formula & space group & system & theory & quadrupole coupling eQVzz/h of ⁶⁹Ga [MHz] & net spin on the atom (in its Voronoi cell) [electrons] \\
\hline
wurtzite GaN & P63mc & Zn on Ga's site next to Zn on Ga's site, charge -1, spin 1/2, about Cs symmetry, nucleus: Ga with 4 N at 1.93 to 1.96 Å, 4.91 Å from the atom with the most spin, mean of 2 alike & PBEsol on HSE06 geometries & -6.01 & 0.004 \\